formula; symmetry; method; result
MgAg2Zn2Ga2; C2/m; DFT (r2SCAN); electronic density of states at the Fermi level N(E_F) 0.26 per eV per atom
MoPt6Cu; P4/mmm; DFT (r2SCAN); "PDOS(E_F) of molybdenum 4d orbitals per eV per atom of Mo 0.68; PDOS(E_F) of platinum 5d orbitals per eV per atom of Pt 0.65; PDOS(E_F) of copper 3d orbitals per eV per atom of Cu 0.14"
barium aluminum plutonium oxide Ba3Al2PuO8; P-3m1; r2SCAN+U; "average Bader charge of Ba 1.57 e; average Bader charge of Al 2.54 e; average Bader charge of Pu 2.44 e; average Bader charge of O -1.53 e"
GdYCr2O8; I-4m2; r2SCAN+U; theoretical bandgap 0.34 eV
calcium palladium boride CaPd3B; P2_1/m; DFT (r2SCAN); "reflectivity for light of wavelength 450 nm 50 %; reflectivity for light of wavelength 550 nm 49 %; reflectivity for light of wavelength 633 nm 52 %; reflectivity for light of wavelength 650 nm 52 %"
silver gold fluoride AgAu2F12; P-1; r2SCAN+rVV10; B_0 25 GPa
potassium yttrium actinium oxide K4YAc3O8; R-3m; DFT (r2SCAN); "average Bader charge of K 0.81 e; average Bader charge of Y 2.18 e; average Bader charge of Ac 2.16 e; average Bader charge of O -1.49 e"
Mg-Ag-Al compound Mg2Ag9Al4; P-3m1; DFT (r2SCAN); "Mg-site V_zz -0.41 ×10²¹ V/m²; EFG asymmetry parameter η at the Mg site 0.00; Mg quadrupolar coupling constant C_Q (absolute value) 1.99 MHz; maximum magnesium nuclear quadrupole resonance (NQR) frequency 0.596 MHz"
Rb2Y2SnS6; C2/m; r2SCAN+rVV10; electron effective mass m* 0.74 m_e
Ca2Rh4InSn3; P-4m2; DFT (r2SCAN); B_0 104 GPa
Ba1 Cu4 O17 P4 Ti1; P4/nmm; DFT (r2SCAN); E_f -2.20 eV atom⁻¹
Br6 Cs1 Pb1 Sb1; P312; r2SCAN shifted to the HSE06 gap with spin–orbit coupling; "static refractive index n(0) 2.04; ε_∞ 4.17; refractive index at 589 nm 2.17; long-wavelength birefringence 0.017; birefringence at a wavelength of 589 nm 0.031; Abbe coefficient 9.8"
La-Hf-Zr-Ir compound LaHfZrIr2; I-4m2; DFT (r2SCAN); "imaginary part of the interband dielectric function at 3 eV 13; imaginary part of the interband dielectric function at 5 eV 13"
barium indium niobium oxide Ba4InNbO8; Cmmm; r2SCAN shifted to the HSE06 gap; "static refractive index n(0) 2.01; ε_∞ 4.03; refractive index at 589 nm 2.05; long-wavelength birefringence 0.035; birefringence at a wavelength of 589 nm 0.039; Abbe coefficient 32"
K2YInCl6; R3; r2SCAN+rVV10; "stiffness coefficient c11 30.8 GPa; stiffness coefficient c12 22.5 GPa; stiffness coefficient c13 15.2 GPa; stiffness coefficient c33 14.1 GPa; stiffness coefficient c44 5.9 GPa; stiffness coefficient c14 -1.7 GPa"
rubidium sodium uranium oxide Rb2NaU2O7; Cmcm; r2SCAN+U; atomic volume 17.5 Å³/atom
Ca1 Ge1 Ni1 Si2; I4mm; DFT (r2SCAN); E_f -0.47 eV atom⁻¹
CdAlAsSe; R3m; r2SCAN+rVV10; "hole eff. mass (ab plane) 0.41 m_e; c-axis hole mass m_h,c 1.4 m_e"
thallium terbium dysprosium selenide Tl3Tb2DySe6; C2/m; r2SCAN+rVV10; energy separation between the two highest valence bands 1.01 eV
Ni12GeSi3; P4/mmm; DFT (r2SCAN); E_f -0.39 eV atom⁻¹
copper zinc tungsten oxide CuZnW2O8; P1; r2SCAN+U; "average Bader charge of Cu 1.35 e; average Bader charge of Zn 1.45 e; average Bader charge of W 3.17 e; average Bader charge of O -1.14 e"
Sc-Ta-Co-Ru compound ScTaCoRu; P4mm; DFT (r2SCAN); "imaginary part of the interband dielectric function at 0.5 eV 23; imaginary part of the interband dielectric function at 0.75 eV 12; imaginary part of the interband dielectric function at 1 eV 13; imaginary part of the interband dielectric function at 1.25 eV 17; imaginary part of the interband dielectric function at 1.5 eV 19; imaginary part of the interband dielectric function at 2 eV 19"
Bi2 Se2 Te1; R3m; r2SCAN+rVV10; "hole eff. mass (ab plane) 0.33 m_e; c-axis hole mass m_h,c 0.52 m_e"
Ba2SnSbP; P21/m; r2SCAN+rVV10; "band gap pressure coefficient -13.5 meV/GPa; theoretical hydrostatic deformation potential of the gap (dE_g/dlnV) 0.38 eV; theoretical V(∂E_g^dir/∂V) 0.40 eV; B 28.4 GPa"